Task: estimate the DFT-PBEsol result for monoclinic Cu2ZnSnSe2Te2 (space group C2).
Answer: volume per atom 25 Å³ per atom